Computed values

HSEsol predicts that Mg<sub>3</sub>CaSe<sub>4</sub> in Cm, monoclinic (pressurized to 1 GPa) has a calculated band gap E<sub>g</sub> of 2.66 eV. r2SCAN meta-GGA gives AlAgSiSe<sub>4</sub> in I-4, tetragonal (+1% strain applied along the [001] axis) (remark: without LO-TO splitting) a highest-frequency Γ mode without LO–TO splitting of 416 cm⁻¹.